Simulation summary

Formula	Symmetry	Method	Transition temperature Tc calculated with μ* set to 0.10 [K]	Transition temperature Tc calculated with μ* set to 0.16 [K]
Cu3 Ni1	No. 12	r2SCAN	0.00	0.00
Co2 Ga7 Mg3	No. 15	PBEsol	0.30	0.00
Cu1 Hf1 Sn1	No. 186	PBEsol + spin-orbit coupling	0.00	0.00
Al1 Cu1	No. 63	r2SCAN	0.10	0.00
L12 TiPt3	Pm-3m	r2SCAN	0.00	0.00
TiZnGaAl	Pmmm	r2SCAN	0.00	0.00
Pd1 Ru4 Sc5	No. 123	r2SCAN	0.00	0.00
Ag1 Al4 Ga2 La1	No. 123	r2SCAN	0.41	0.00
Ga3 Ir2 Ti3	No. 189	r2SCAN	0.14	0.00
Hf1 N2 Sc1	No. 123	PBEsol + spin-orbit coupling	1.3	0.14
Ca2 Ir3 Zr1	No. 194	r2SCAN	15	12
Ca1 Cu2 Ge2	No. 139	r2SCAN	0.00	0.00
In5 Rh1 Y3	No. 189	r2SCAN	0.00	0.00
S7 Y5	No. 12	r2SCAN	0.00	0.00
AuCu3-type YIn3	-	r2SCAN	1.6	0.51
Al1 Pd2 Sr2	No. 43	r2SCAN	0.72	0.13
WAl12	Im-3	PBEsol + spin-orbit coupling	0.16	0.00
Al9 Sr5	No. 166	r2SCAN	0.28	0.00
La2 Ni1 Sb4	No. 115	r2SCAN	0.49	0.00
Au1 In1 La1	No. 189	r2SCAN	0.00	0.00
Ag5 Sr1	No. 191	r2SCAN	0.00	0.00
Al1 Co2 Si2	No. 164	r2SCAN	0.00	0.00
TaB2 (tantalum diboride)	No. 141	r2SCAN	13	7.0
A15 Mo3Sn	-	PBEsol + spin-orbit coupling	1.6	0.32
Ba1 Nb4 O6	No. 123	r2SCAN	0.00	0.00
Ni2ZrSb	P63/mmc	r2SCAN	2.2	0.72
Nb5S4	I4/m	r2SCAN	8.7	4.9
HfCu2P2	P-3m1	PBEsol + spin-orbit coupling	0.00	0.00
Al1 Sc2 Zn5	No. 38	r2SCAN	0.63	0.00
Ti5Al2C3 MAX phase	-	r2SCAN	0.00	0.00
In1 La1 Pt1	No. 189	PBEsol + spin-orbit coupling	0.69	0.13
CrB-type nickel monoboride	-	r2SCAN	0.00	0.00